Relaxed structures from a DFT study of a Ge vacancy near the interface of pseudomorphic Ge on Si(001)

They can include metastable forms and reference structures, such as a clean host or a free molecule. Learned potentials proposed many of the starting structures, and made any amorphous part.

A periodic cell (Ge119Si120, charge -1, net moment 1 μB), relaxed in r2SCAN:
239
Lattice="12.174 0 0 0 12.174 0 0 0 33.8162" pbc="T T T"
Ge 7.912 0.609 0.717
Ge 11.565 1.827 0.717
Ge 3.044 3.044 0.717
Ge 6.694 4.262 0.718
Ge 10.348 5.48 0.717
Ge 1.826 6.696 0.719
Ge 5.477 7.914 0.719
Ge 9.129 9.13 0.717
Ge 0.608 10.348 0.718
Ge 4.258 11.566 0.718
Ge 0 0.001 2.181
Ge 3.651 1.218 2.183
Ge 7.303 2.435 2.181
Ge 10.957 3.654 2.181
Ge 2.437 4.869 2.183
Ge 6.086 6.088 2.184
Ge 9.738 7.305 2.183
Ge 1.216 8.522 2.184
Ge 4.865 9.74 2.183
Ge 8.519 10.956 2.181
Ge 1.824 0.61 3.642
Ge 5.478 1.826 3.641
Ge 9.13 3.046 3.636
Ge 0.611 4.259 3.639
Ge 4.261 5.479 3.644
Ge 7.912 6.696 3.642
Ge 11.564 7.914 3.642
Ge 3.041 9.131 3.644
Ge 6.691 10.351 3.639
Ge 10.347 11.564 3.636
Ge 6.087 0.001 5.105
Ge 9.738 1.218 5.093
Ge 1.215 2.435 5.105
Ge 4.87 3.651 5.104
Ge 8.519 4.868 5.101
Ge 0.003 6.085 5.098
Ge 3.651 7.305 5.106
Ge 7.3 8.525 5.098
Ge 10.957 9.742 5.101
Ge 2.432 10.959 5.104
Ge 7.918 0.614 6.559
Ge 11.558 1.822 6.559
Ge 3.043 3.045 6.563
Ge 6.696 4.258 6.566
Ge 10.351 5.473 6.554
Ge 1.823 6.697 6.564
Ge 5.479 7.914 6.564
Ge 9.126 9.137 6.554
Ge 0.606 10.353 6.566
Ge 4.259 11.565 6.563
Ge 12.171 0.006 8.031
Ge 3.651 1.218 8.025
Ge 7.305 2.431 8.031
Ge 10.941 3.643 8.02
Ge 2.43 4.869 8.025
Ge 6.085 6.084 8.024
Ge 9.738 7.305 8.001
Ge 1.217 8.526 8.024
Ge 4.872 9.741 8.025
Ge 8.535 10.967 8.02
Ge 1.825 0.621 9.488
Ge 5.478 1.816 9.489
Ge 9.124 3.041 9.502
Ge 0.594 4.25 9.471
Ge 4.255 5.483 9.485
Ge 7.926 6.69 9.468
Ge 11.55 7.92 9.468
Ge 3.047 9.128 9.484
Ge 6.708 10.36 9.472
Ge 10.351 11.57 9.502
Ge 4.864 3.647 10.941
Ge 12.137 6.079 10.909
Ge 7.339 8.531 10.909
Ge 2.438 10.964 10.941
Ge 9.738 1.218 10.974
Ge 1.216 2.447 10.958
Ge 8.506 4.876 10.958
Ge 3.651 7.306 10.954
Ge 10.97 9.735 10.958
Ge 6.086 12.164 10.958
Ge 7.899 0.615 12.429
Ge 11.577 1.821 12.429
Ge 3.048 3.055 12.417
Ge 6.666 4.283 12.413
Ge 10.338 5.48 12.413
Ge 1.78 6.672 12.359
Ge 5.522 7.939 12.359
Ge 9.138 9.131 12.413
Ge 0.636 10.328 12.413
Ge 4.254 11.556 12.417
Ge 3.651 1.219 13.877
Ge 7.289 2.467 13.876
Ge 10.977 3.661 13.882
Ge 2.469 4.915 13.87
Ge 6.036 6.126 13.866
Ge 9.739 7.305 13.888
Ge 1.267 8.486 13.865
Ge 4.833 9.696 13.87
Ge 8.499 10.949 13.882
Ge 0.013 12.144 13.876
Ge 1.883 0.44 15.334
Ge 5.419 1.996 15.334
Ge 9.13 3.071 15.326
Ge 0.66 4.236 15.326
Ge 7.869 6.749 15.322
Ge 11.608 7.861 15.322
Ge 6.642 10.374 15.327
Ge 10.347 11.539 15.326
Ge 4.102 5.979 15.356
Ge 3.201 8.631 15.356
Ge 6.036 0.083 16.767
Ge 9.738 1.218 16.77
Ge 1.267 2.353 16.767
Ge 4.79 3.94 16.758
Ge 8.546 4.925 16.778
Ge 0.191 6.104 16.837
Ge 7.111 8.506 16.837
Ge 10.931 9.685 16.778
Ge 2.513 10.67 16.758
Si 2.171 6.806 18.121
Si 5.132 7.804 18.121
Si 7.895 0.625 18.165
Si 11.582 1.811 18.165
Si 3.051 3.089 18.177
Si 6.687 4.335 18.175
Si 10.425 5.506 18.154
Si 9.052 9.104 18.154
Si 0.616 10.274 18.175
Si 4.252 11.521 18.177
Si 3.651 1.218 19.496
Si 7.286 2.465 19.502
Si 10.973 3.657 19.511
Si 2.433 4.923 19.523
Si 6.058 6.149 19.532
Si 9.738 7.305 19.52
Si 1.245 8.461 19.532
Si 4.87 9.687 19.523
Si 8.504 10.952 19.512
Si 0.017 12.145 19.502
Si 1.827 0.615 20.873
Si 5.475 1.82 20.873
Si 9.128 3.054 20.862
Si 0.616 4.276 20.88
Si 4.267 5.462 20.901
Si 7.908 6.7 20.881
Si 11.569 7.909 20.881
Si 3.036 9.147 20.901
Si 6.687 10.333 20.88
Si 10.349 11.555 20.862
Si 9.739 1.218 22.22
Si 1.215 2.441 22.235
Si 8.52 4.871 22.238
Si 12.163 6.087 22.249
Si 3.651 7.305 22.244
Si 7.314 8.523 22.249
Si 10.957 9.738 22.238
Si 6.088 12.168 22.235
Si 4.869 3.639 22.252
Si 2.434 10.97 22.251
Si 7.916 0.608 23.593
Si 11.561 1.827 23.593
Si 3.04 3.037 23.606
Si 6.699 4.252 23.604
Si 10.342 5.475 23.608
Si 1.823 6.698 23.603
Si 5.48 7.911 23.603
Si 9.135 9.134 23.608
Si 0.604 10.357 23.604
Si 4.263 11.572 23.606
Si 12.167 0.005 24.964
Si 3.652 1.218 24.97
Si 7.311 2.43 24.964
Si 10.955 3.649 24.964
Si 2.432 4.869 24.963
Si 6.088 6.084 24.962
Si 9.739 7.305 24.967
Si 1.215 8.525 24.962
Si 4.871 9.74 24.963
Si 8.522 10.96 24.964
Si 1.822 0.608 26.326
Si 5.481 1.827 26.326
Si 9.132 3.041 26.328
Si 0.608 4.258 26.325
Si 4.261 5.477 26.323
Si 7.912 6.695 26.326
Si 11.565 7.914 26.326
Si 3.043 9.132 26.323
Si 6.695 10.351 26.325
Si 10.345 11.568 26.328
Si 6.086 0.001 27.688
Si 9.739 1.218 27.692
Si 1.217 2.434 27.688
Si 4.871 3.653 27.686
Si 8.522 4.87 27.687
Si 0 6.086 27.686
Si 3.652 7.305 27.684
Si 7.303 8.523 27.686
Si 10.955 9.74 27.687
Si 2.432 10.956 27.686
Si 3.044 3.043 29.048
Si 6.696 4.262 29.049
Si 10.348 5.479 29.049
Si 1.826 6.695 29.047
Si 5.477 7.914 29.047
Si 9.129 9.13 29.049
Si 0.607 10.347 29.049
Si 4.259 11.566 29.048
Si 7.912 0.609 29.051
Si 11.566 1.826 29.051
Si 0 0 30.411
Si 3.652 1.218 30.41
Si 7.304 2.436 30.411
Si 10.957 3.653 30.411
Si 2.435 4.87 30.409
Si 6.086 6.088 30.409
Si 9.739 7.305 30.41
Si 1.217 8.521 30.409
Si 4.868 9.739 30.409
Si 8.52 10.956 30.411
Si 1.825 0.609 31.773
Si 5.477 1.826 31.773
Si 9.13 3.044 31.773
Si 0.609 4.262 31.772
Si 4.261 5.479 31.772
Si 7.912 6.696 31.772
Si 11.565 7.913 31.772
Si 3.042 9.13 31.772
Si 6.694 10.348 31.772
Si 10.347 11.565 31.773
Si 6.085 0 33.129
Si 9.738 1.218 33.129
Si 1.218 2.436 33.129
Si 4.869 3.653 33.128
Si 8.521 4.87 33.13
Si 0 6.088 33.129
Si 3.651 7.305 33.129
Si 7.302 8.521 33.129
Si 10.956 9.739 33.13
Si 2.434 10.957 33.129

A periodic cell (Ge119Si120), relaxed in r2SCAN:
239
Lattice="12.174 0 0 0 12.174 0 0 0 33.8162" pbc="T T T"
Ge 7.915 0.608 0.716
Ge 11.564 1.826 0.713
Ge 3.046 3.043 0.715
Ge 6.695 4.263 0.715
Ge 10.348 5.482 0.717
Ge 1.825 6.692 0.713
Ge 5.48 7.911 0.717
Ge 9.13 9.128 0.716
Ge 0.609 10.347 0.716
Ge 4.263 11.561 0.713
Ge 3.65 1.21 2.174
Ge 7.296 2.432 2.176
Ge 10.948 3.649 2.176
Ge 2.429 4.865 2.178
Ge 6.081 6.082 2.182
Ge 9.73 7.301 2.184
Ge 1.206 8.512 2.175
Ge 4.86 9.733 2.179
Ge 8.514 10.95 2.178
Ge 12.166 12.171 2.175
Ge 1.821 0.596 3.625
Ge 5.472 1.814 3.634
Ge 9.119 3.041 3.632
Ge 0.6 4.253 3.631
Ge 4.253 5.467 3.637
Ge 7.904 6.685 3.642
Ge 11.556 7.907 3.64
Ge 3.03 9.11 3.63
Ge 6.686 10.337 3.634
Ge 10.339 11.556 3.632
Ge 9.718 1.207 5.084
Ge 1.21 2.419 5.082
Ge 4.854 3.635 5.094
Ge 8.506 4.855 5.104
Ge 12.154 6.072 5.094
Ge 3.635 7.287 5.099
Ge 7.285 8.51 5.098
Ge 10.943 9.734 5.099
Ge 2.408 10.934 5.08
Ge 6.072 12.157 5.095
Ge 11.553 1.807 6.527
Ge 4.232 11.53 6.532
Ge 7.9 0.591 6.552
Ge 3.026 3.026 6.551
Ge 6.675 4.237 6.559
Ge 10.333 5.46 6.562
Ge 1.803 6.675 6.553
Ge 5.459 7.894 6.558
Ge 9.114 9.117 6.553
Ge 0.592 10.34 6.563
Ge 12.139 -0.001 8.016
Ge 3.609 1.171 7.987
Ge 7.276 2.402 8.019
Ge 10.952 3.614 8
Ge 2.406 4.845 8.016
Ge 6.056 6.06 8.016
Ge 9.714 7.29 8.014
Ge 1.192 8.501 8.013
Ge 4.837 9.721 8.012
Ge 8.506 10.939 8.018
Ge 5.426 1.753 9.443
Ge 9.134 2.983 9.448
Ge 1.782 0.629 9.476
Ge 0.584 4.232 9.485
Ge 4.221 5.463 9.475
Ge 7.885 6.671 9.465
Ge 11.538 7.892 9.476
Ge 3.01 9.109 9.475
Ge 6.666 10.334 9.461
Ge 10.331 11.538 9.491
Ge 4.802 3.576 10.875
Ge 8.541 4.82 10.873
Ge 12.142 6.063 10.936
Ge 7.247 8.502 10.913
Ge 2.353 10.948 10.907
Ge 9.701 1.172 10.963
Ge 1.202 2.438 10.995
Ge 3.609 7.286 10.95
Ge 10.938 9.705 10.955
Ge 6.034 12.127 10.954
Ge 6.703 4.1 12.221
Ge 7.863 0.542 12.427
Ge 11.533 1.785 12.424
Ge 10.318 5.442 12.386
Ge 1.766 6.699 12.416
Ge 5.443 7.881 12.4
Ge 9.075 9.1 12.364
Ge 0.583 10.324 12.434
Ge 4.149 11.54 12.37
Ge 3.041 3.093 12.465
Ge 6.106 5.892 13.64
Ge 7.298 2.41 13.845
Ge 9.686 7.286 13.816
Ge 3.618 1.2 13.872
Ge 10.979 3.642 13.863
Ge 1.166 8.495 13.946
Ge 4.621 9.668 13.864
Ge 8.411 10.855 13.88
Ge 12.096 12.116 13.907
Ge 2.513 4.987 13.956
Ge 7.838 6.574 15.168
Ge 1.796 0.541 15.324
Ge 5.451 1.881 15.313
Ge 9.134 3.042 15.308
Ge 0.64 4.28 15.319
Ge 4.412 5.832 15.347
Ge 11.446 7.886 15.328
Ge 6.486 10.251 15.263
Ge 10.232 11.487 15.352
Ge 2.958 8.804 15.577
Ge 6.132 7.968 16.161
Ge 9.705 1.202 16.774
Ge 1.234 2.422 16.775
Ge 4.883 3.814 16.754
Ge 8.555 4.895 16.761
Ge 0.047 6.12 16.79
Ge 2.33 10.839 16.813
Ge 6.029 12.149 16.765
Ge 10.657 9.623 16.851
Si 2.016 6.909 17.907
Si 3.067 3.122 18.149
Si 7.875 0.599 18.185
Si 11.552 1.838 18.164
Si 6.739 4.305 18.183
Si 10.373 5.521 18.186
Si 0.429 10.319 18.2
Si 4.196 11.566 18.177
Si 8.764 9.025 18.393
Si 6.377 8.218 18.457
Si 2.494 5.043 19.387
Si 12.155 0.026 19.534
Si 3.664 1.268 19.509
Si 7.319 2.458 19.528
Si 10.983 3.684 19.519
Si 1.257 8.518 19.467
Si 4.984 9.805 19.545
Si 6.235 6.141 19.574
Si 9.765 7.294 19.616
Si 8.506 11.007 19.617
Si 0.678 4.346 20.81
Si 4.306 5.566 20.826
Si 3.098 9.146 20.829
Si 1.839 0.647 20.863
Si 5.49 1.866 20.889
Si 9.159 3.063 20.892
Si 11.632 7.93 20.887
Si 10.364 11.603 20.924
Si 7.997 6.661 21.017
Si 6.704 10.452 21
Si 1.25 2.5 22.199
Si 4.888 3.72 22.209
Si 0.037 6.103 22.245
Si 3.683 7.346 22.234
Si 10.997 9.758 22.245
Si 2.48 10.983 22.203
Si 6.096 0.091 22.324
Si 9.76 1.255 22.272
Si 8.577 4.838 22.332
Si 7.335 8.555 22.276
Si 11.607 1.878 23.591
Si 3.07 3.087 23.581
Si 6.702 4.274 23.624
Si 10.407 5.487 23.64
Si 1.86 6.721 23.599
Si 5.498 7.943 23.616
Si 9.169 9.156 23.618
Si 0.656 10.376 23.586
Si 4.262 11.603 23.624
Si 7.943 0.662 23.65
Si 0.037 0.034 24.944
Si 3.658 1.261 24.967
Si 7.316 2.47 25.005
Si 11.001 3.668 24.996
Si 2.462 4.896 24.964
Si 6.105 6.112 24.974
Si 9.77 7.324 24.975
Si 1.246 8.548 24.959
Si 4.886 9.769 24.973
Si 8.55 10.983 24.976
Si 1.842 0.641 26.331
Si 5.486 1.843 26.341
Si 9.156 3.075 26.343
Si 0.647 4.282 26.344
Si 4.281 5.497 26.333
Si 7.936 6.715 26.329
Si 11.595 7.939 26.327
Si 3.063 9.151 26.331
Si 6.717 10.37 26.329
Si 10.383 11.595 26.318
Si 6.098 0.014 27.695
Si 9.758 1.236 27.689
Si 1.236 2.454 27.704
Si 4.881 3.67 27.698
Si 8.541 4.895 27.7
Si 0.022 6.11 27.692
Si 3.667 7.322 27.692
Si 7.32 8.54 27.688
Si 10.979 9.764 27.684
Si 2.449 10.979 27.686
Si 7.929 0.622 29.048
Si 5.494 7.926 29.05
Si 9.148 9.149 29.043
Si 11.578 1.843 29.055
Si 3.06 3.057 29.062
Si 6.711 4.275 29.053
Si 10.367 5.499 29.054
Si 1.843 6.712 29.055
Si 0.625 10.366 29.05
Si 4.273 11.576 29.053
Si 0.008 0.013 30.413
Si 3.663 1.225 30.417
Si 7.315 2.445 30.411
Si 10.964 3.667 30.413
Si 2.442 4.882 30.416
Si 6.096 6.098 30.412
Si 9.75 7.322 30.41
Si 1.227 8.536 30.412
Si 4.877 9.747 30.412
Si 8.531 10.967 30.409
Si 1.833 0.616 31.775
Si 5.489 1.831 31.774
Si 9.137 3.053 31.774
Si 0.615 4.268 31.775
Si 4.269 5.486 31.774
Si 7.922 6.705 31.77
Si 11.574 7.924 31.773
Si 3.052 9.136 31.774
Si 6.704 10.354 31.771
Si 10.354 11.572 31.772
Si 6.092 0.002 33.128
Si 9.74 1.222 33.127
Si 1.219 2.439 33.13
Si 4.872 3.656 33.127
Si 8.523 4.877 33.129
Si 0 6.092 33.127
Si 3.654 7.308 33.13
Si 7.306 8.525 33.128
Si 10.957 9.744 33.13
Si 2.436 10.959 33.129

A periodic cell (Ge119Si120), relaxed in r2SCAN:
239
Lattice="12.174 0 0 0 12.174 0 0 0 33.8162" pbc="T T T"
Ge 7.911 0.609 0.716
Ge 11.565 1.827 0.716
Ge 3.044 3.044 0.717
Ge 6.694 4.263 0.717
Ge 10.348 5.48 0.717
Ge 1.826 6.696 0.718
Ge 5.476 7.914 0.718
Ge 9.129 9.13 0.717
Ge 0.608 10.347 0.717
Ge 4.258 11.566 0.717
Ge 0 0.001 2.179
Ge 3.651 1.218 2.182
Ge 7.302 2.435 2.179
Ge 10.957 3.653 2.179
Ge 2.437 4.869 2.182
Ge 6.086 6.089 2.182
Ge 9.738 7.305 2.182
Ge 1.216 8.521 2.182
Ge 4.865 9.741 2.182
Ge 8.519 10.957 2.179
Ge 1.824 0.609 3.639
Ge 5.478 1.827 3.639
Ge 9.129 3.046 3.633
Ge 0.61 4.259 3.636
Ge 4.261 5.48 3.641
Ge 7.912 6.697 3.639
Ge 11.564 7.913 3.639
Ge 3.041 9.13 3.641
Ge 6.692 10.351 3.636
Ge 10.347 11.564 3.633
Ge 6.088 0.002 5.1
Ge 9.738 1.218 5.087
Ge 1.214 2.434 5.1
Ge 4.87 3.652 5.1
Ge 8.52 4.868 5.097
Ge 0.001 6.084 5.095
Ge 3.651 7.305 5.103
Ge 7.301 8.526 5.095
Ge 10.956 9.742 5.097
Ge 2.432 10.958 5.1
Ge 7.919 0.613 6.553
Ge 11.557 1.823 6.553
Ge 3.042 3.046 6.557
Ge 6.697 4.258 6.56
Ge 10.35 5.472 6.551
Ge 1.822 6.696 6.558
Ge 5.48 7.914 6.558
Ge 9.127 9.137 6.551
Ge 0.605 10.352 6.56
Ge 4.26 11.564 6.557
Ge 12.168 0.006 8.022
Ge 3.651 1.218 8.015
Ge 7.308 2.43 8.022
Ge 10.94 3.643 8.017
Ge 2.428 4.869 8.02
Ge 6.086 6.085 8.018
Ge 9.738 7.305 7.996
Ge 1.217 8.525 8.018
Ge 4.875 9.741 8.02
Ge 8.537 10.967 8.016
Ge 1.822 0.624 9.474
Ge 5.481 1.813 9.474
Ge 9.124 3.037 9.498
Ge 0.593 4.252 9.468
Ge 4.255 5.482 9.474
Ge 7.926 6.689 9.463
Ge 11.55 7.921 9.463
Ge 3.047 9.128 9.474
Ge 6.71 10.358 9.468
Ge 10.351 11.573 9.498
Ge 1.213 2.444 10.948
Ge 4.868 3.643 10.923
Ge 12.134 6.081 10.907
Ge 3.652 7.305 10.943
Ge 7.343 8.529 10.906
Ge 2.435 10.967 10.922
Ge 6.09 12.167 10.947
Ge 9.738 1.218 10.975
Ge 8.507 4.874 10.952
Ge 10.969 9.736 10.951
Ge 7.899 0.609 12.428
Ge 11.578 1.827 12.428
Ge 3.055 3.046 12.394
Ge 6.667 4.269 12.399
Ge 10.336 5.481 12.413
Ge 1.782 6.675 12.352
Ge 5.521 7.935 12.352
Ge 9.141 9.129 12.413
Ge 0.635 10.341 12.398
Ge 4.248 11.566 12.393
Ge 2.476 4.904 13.842
Ge 6.041 6.113 13.848
Ge 1.261 8.498 13.846
Ge 4.828 9.708 13.84
Ge 3.652 1.218 13.866
Ge 7.297 2.465 13.873
Ge 10.984 3.67 13.884
Ge 9.739 7.305 13.892
Ge 8.493 10.94 13.884
Ge 0.006 12.146 13.872
Ge 1.877 0.456 15.323
Ge 5.426 1.98 15.323
Ge 9.138 3.071 15.326
Ge 0.684 4.241 15.322
Ge 4.108 5.946 15.332
Ge 7.86 6.736 15.323
Ge 11.618 7.874 15.323
Ge 3.195 8.668 15.328
Ge 6.619 10.369 15.322
Ge 10.339 11.539 15.326
Ge 4.818 3.927 16.742
Ge 2.485 10.683 16.742
Ge 6.027 0.075 16.768
Ge 9.739 1.218 16.771
Ge 1.277 2.36 16.768
Ge 8.593 4.935 16.779
Ge 0.292 6.139 16.817
Ge 7.011 8.47 16.817
Ge 10.884 9.675 16.779
Si 7.89 0.621 18.163
Si 11.587 1.815 18.163
Si 3.076 3.086 18.171
Si 6.715 4.331 18.169
Si 10.494 5.528 18.157
Si 2.285 6.837 18.202
Si 5.017 7.772 18.201
Si 8.983 9.081 18.157
Si 0.588 10.278 18.168
Si 4.228 11.523 18.171
Si 3.652 1.218 19.502
Si 7.292 2.461 19.504
Si 10.988 3.662 19.509
Si 2.474 4.902 19.548
Si 6.043 6.112 19.548
Si 9.738 7.305 19.515
Si 1.26 8.497 19.549
Si 4.828 9.707 19.547
Si 8.489 10.947 19.509
Si 0.011 12.148 19.503
Si 1.824 0.62 20.876
Si 5.479 1.815 20.876
Si 9.134 3.057 20.858
Si 0.621 4.285 20.883
Si 4.279 5.44 20.948
Si 7.906 6.702 20.878
Si 11.571 7.907 20.878
Si 3.023 9.169 20.948
Si 6.682 10.324 20.883
Si 10.343 11.552 20.858
Si 9.739 1.217 22.217
Si 1.22 2.446 22.238
Si 8.514 4.868 22.236
Si 10.963 9.741 22.236
Si 6.083 12.163 22.238
Si 4.878 3.616 22.281
Si 12.164 6.09 22.253
Si 3.651 7.305 22.26
Si 7.313 8.519 22.253
Si 2.425 10.993 22.281
Si 7.917 0.604 23.59
Si 11.56 1.831 23.591
Si 3.037 3.032 23.621
Si 6.706 4.247 23.617
Si 10.337 5.477 23.607
Si 1.821 6.699 23.614
Si 5.482 7.91 23.613
Si 9.14 9.132 23.606
Si 0.597 10.362 23.617
Si 4.266 11.577 23.621
Si 12.163 0.012 24.971
Si 3.652 1.218 24.987
Si 7.314 2.423 24.971
Si 10.952 3.65 24.963
Si 2.431 4.869 24.971
Si 6.09 6.081 24.97
Si 9.738 7.305 24.969
Si 1.213 8.528 24.97
Si 4.872 9.74 24.971
Si 8.525 10.96 24.963
Si 1.82 0.607 26.335
Si 5.483 1.828 26.335
Si 9.134 3.038 26.333
Si 0.604 4.259 26.327
Si 4.26 5.477 26.328
Si 7.913 6.696 26.331
Si 11.564 7.914 26.331
Si 3.042 9.132 26.329
Si 6.699 10.351 26.327
Si 10.343 11.571 26.333
Si 6.088 0 27.693
Si 9.738 1.218 27.699
Si 1.215 2.436 27.693
Si 4.872 3.654 27.693
Si 8.523 4.869 27.69
Si 12.172 6.086 27.689
Si 3.651 7.305 27.688
Si 7.304 8.523 27.689
Si 10.954 9.741 27.69
Si 2.431 10.955 27.693
Si 1.826 6.695 29.049
Si 5.477 7.915 29.049
Si 7.911 0.609 29.056
Si 11.566 1.826 29.056
Si 3.043 3.044 29.051
Si 6.697 4.263 29.052
Si 10.347 5.478 29.051
Si 9.129 9.131 29.051
Si 0.606 10.346 29.052
Si 4.259 11.566 29.051
Si 0 -0.001 30.414
Si 3.651 1.218 30.412
Si 7.303 2.437 30.414
Si 10.956 3.653 30.414
Si 2.435 4.87 30.411
Si 6.087 6.09 30.412
Si 9.738 7.305 30.412
Si 1.216 8.52 30.412
Si 4.868 9.739 30.411
Si 8.521 10.956 30.414
Si 1.826 0.609 31.774
Si 5.477 1.827 31.774
Si 9.129 3.045 31.775
Si 0.609 4.262 31.774
Si 4.26 5.48 31.773
Si 7.912 6.697 31.774
Si 11.564 7.913 31.774
Si 3.042 9.13 31.773
Si 6.693 10.348 31.774
Si 10.347 11.565 31.775
Si 6.085 0 33.13
Si 9.738 1.218 33.13
Si 1.218 2.436 33.13
Si 4.869 3.654 33.129
Si 8.521 4.871 33.13
Si 0 6.088 33.13
Si 3.651 7.305 33.13
Si 7.302 8.522 33.13
Si 10.956 9.739 33.13
Si 2.434 10.956 33.129
